Calculated properties

r2SCAN run on Ti2GaB3 (Imm2) finished: volume = 10.4 Å³ per atom
r2SCAN run on KCuS (P-6m2) finished: lowest ω_opt(Γ) (< 0 if imaginary) = 115.7 cm^-1, 300 K lattice thermal conductivity (LTC) transverse to the c axis = 5.239 W/(m K), lattice contribution to the c-axis thermal conductivity at 300 K = 2.308 W/(m K)
LDA run on Ag2HgGeTe4 (I-42m) finished: volume = 30.4 Å³ per atom
r2SCAN run on magnesium metavanadate (MgV2O6) (C2/m), (001) biaxial strain, ε = -0.8% (remark: doubtful: this method may have relaxed the cell to another structure than the given one) finished: longest O bond length in the first coordination shell = 2.330 angstrom, ε⊥ (normal to the (001) plane) = 0.866 %
PBEsol run on Sc4NiCu3 (P4/mmm) finished: density of states N(E) averaged over approximately EF ± 0.2 eV = 0.739 states/eV per atom, G_Hill = 40.88 GPa, VRH-averaged elastic modulus E = 108.3 GPa, elastic constant C11 = 146.1 GPa, elastic constant C12 = 81.31 GPa, elastic constant C13 = 83.01 GPa
HSE06 run on ordered Mg0.5Zn0.5Se0.75Te0.25 (Cm) finished: crystal density = 4.288 g/cc, mean nearest-neighbour distance = 2.539 angstrom, lattice parameter along the a axis = 15.52 angstrom, unit cell dimension b = 4.199 angstrom, c-axis lattice parameter = 7.297 angstrom, β (conventional cell) = 117.7 °
mBEEF run on Cu2VTeS3 (Cm), +0.75% biaxial strain in the (001) plane finished: density of states N(E) averaged over approximately EF ± 0.2 eV = 0.542 states/eV per atom
PET-OMat-S (machine-learned potential) run on CaBe5P4 (P-3m1) finished: lowest ω_opt(Γ) (< 0 if imaginary) = -199.5 cm^-1
r2SCAN run on Zr3Sc3Ru2Pd4 (I4/mmm), (110) biaxial strain, ε = +0.8% finished: volume = 17.9 Å³ per atom
HSE06 run on In3BP4 (Pmm2) finished: theoretical energy band gap = 1.08 eV
MACE-MPA-0 (machine-learned potential) run on KMg2Cd2P3 (R-3m) (remark: without LO-TO splitting) finished: highest optical phonon frequency at Γ = 335 cm^-1
SevenNet-l3i5 (machine-learned potential) run on ordered In0.6Al0.4As0.2Sb0.8 (R3m), (0001) biaxial strain, ε = -1.5% finished: volume = 32.0 Å³ per atom
BLYP run on Rb2PdOSe (Imm2) finished: volume = 26.7 Å³ per atom
GFN1-xTB (tight binding) run on Ge5Si7 (P3m1) finished: volume = 22.9 Å³ per atom
BEEF-vdW run on MoTaAlC (P63mc) finished: volume = 13.9 Å³ per atom
PBEsol run on marcasite-type FeSe2 (Pnnm), at 2 GPa finished: Debye temperature from elastic wave velocities = 493.5 K; vs experimental value: FeSe2 (Pnnm) at ambient pressure: Debye temperature 366 K (calorimetric, low-temperature limit)